Simulation summary

At the PBEsol level, In2VZr3C2 (P3m1) shows a density of electronic states g(E) within roughly 0.2 eV on either side of the Fermi level of 0.391 states/eV per atom, a G_VRH of 90.03 GPa, a Hill-averaged Young's modulus of 220.3 GPa, a second-order elastic constant C11 of 262.4 GPa, a second-order elastic constant C12 of 70.76 GPa and a second-order elastic constant C13 of 71.86 GPa.
According to HSE06, a (0001) slab of V3C2 (R-3c) (4.6-Å-thick slab) has a density of electronic states g(E) within roughly 0.2 eV on either side of the Fermi level of 0.449 states/eV per atom.
At the HISS level, the (010) surface of Nb2W2Mo (Fmm2) (9.0 Å film) shows a density of electronic states g(E) within roughly 0.2 eV on either side of the Fermi level of 0.532 states/eV per atom.
At the PBEsol level, a (11-20) slab of Al3Pd4Hf (R-3m) (8.8-Å-thick slab) (remark: doubtful) shows a density of electronic states g(E) within roughly 0.2 eV on either side of the Fermi level of 0.488 states/eV per atom.
According to r²SCAN, Co8Ti (I4/mmm) (remark: doubtful) has a density of electronic states g(E) within roughly 0.2 eV on either side of the Fermi level of 0.712 states/eV per atom, a spin polarisation in the vicinity of the Fermi level of -67.84 % and a largest local magnetic moment (spin contribution) of 1.778 μB.
According to r²SCAN, a (11-20) slab of ZnAu2PtSc4 (R-3m) (9.4-Å-thick slab) has a density of electronic states g(E) within roughly 0.2 eV on either side of the Fermi level of 0.821 states/eV per atom.
At the PBEsol level, a (11-20) slab of GaCuAu2Sc4 (R-3m) (11.7-Å-thick slab) shows a density of electronic states g(E) within roughly 0.2 eV on either side of the Fermi level of 0.851 states/eV per atom.
According to HSE06, a (110) slab of Mo3V5 (P4/mmm) (4.3-Å-thick slab) has a density of electronic states g(E) within roughly 0.2 eV on either side of the Fermi level of 1.028 states/eV per atom.
According to HISS+SOC, ZnAgNiLa2 (P2_1/m) has a density of electronic states g(E) within roughly 0.2 eV on either side of the Fermi level of 0.639 states/eV per atom.
According to HSE06, a (100) slab of Y5SiSe4 (I4/m) (9.0-Å-thick slab) has a density of electronic states g(E) within roughly 0.2 eV on either side of the Fermi level of 0.376 states/eV per atom.
At the PBEsol level, the (001) surface of marcasite-type NiSe2 (Pnnm) (9.1 Å film) shows a density of electronic states g(E) within roughly 0.2 eV on either side of the Fermi level of 0.696 states/eV per atom.
According to HSE06, the (010) surface of Ni5Si (Pmmn) (10.9 Å film) (remark: doubtful: the cells may be in different spin or electronic states, so their differences needn't come from the stated change) has a density of electronic states g(E) within roughly 0.2 eV on either side of the Fermi level of 0.242 states/eV per atom, a spin polarisation in the vicinity of the Fermi level of -3.15 % and a largest local magnetic moment (spin contribution) of 0.836 μB.